chrysoberyl (beryllium aluminate) / DFT (r2SCAN) / Be-projected mean phonon frequency: 709 1/cm / Al-projected mean phonon frequency: 433 1/cm / O-projected mean phonon frequency: 551 1/cm
tetragonal LiGaV4O8 (I-4, tetragonal) / r²SCAN+U / root-mean-square displacement of oxygen along the c axis at 298 K: 0.069 angstrom / rms displacement of O perpendicular to c at 298 K: 0.070 angstrom